First-principles data

Q: What does HSE06 hybrid DFT give for Al2AuPd (P4/mmm) (remark: doubtful: it includes the strain energy of another functional's geometry)?
A: The relative total energy (P-3m1 phase taken as zero) is -106.9 meV per atom.

Task: estimate the HSE06 hybrid DFT result for InRu4Zr5 (P4/mmm) (-2.4% uniaxial strain along [100]).
Answer: uniaxial stress (tension positive) -4.994 GPa

Q: What does HSE06 hybrid DFT give for K3Na2AuO2Te (P-4m2)?
A: The unit cell dimension a is 5.135 Å, the c-axis length is 9.217 Å, the density is 3.552 g cm⁻³, the mean nearest-neighbour distance is 2.482 Å, the min. O–1NN distance is 1.995 Å and the d_max from O to its first coordination shell is 1.995 Å.

Task: estimate the SG4 result for In3CuLu4 (P4/mmm) (+0.8% biaxial strain in the (001) plane).
Answer: computed energy gap 0.00 eV

Task: estimate the rev-vdW-DF2 result for SiSeS (Pccm) (remark: doubtful: it relaxed to a cell whose proportions differ from the given one's by over 8%).
Answer: ΔHf -0.54 eV/atom

Q: What does DFT-LDA give for AuCu2Te6 (P-31m)?
A: The DOS near EF (about ±0.2 eV) is 0.474 states/eV per atom.

Task: estimate the DFT-LDA result for Al3NiNb2 (R-3m).
Answer: DOS near EF (about ±0.2 eV) 0.617 states/eV per atom, Hill shear modulus 117.0 GPa, Young's modulus (Voigt–Reuss–Hill average) 288.1 GPa, single-crystal elastic constant C11 334.2 GPa, single-crystal elastic constant C12 79.49 GPa and single-crystal elastic constant C13 112.8 GPa

Q: What does r2SCAN+D4+SOC give for Xe (Fmmm)?
A: The atomic volume is 69.4 Å³ per atom.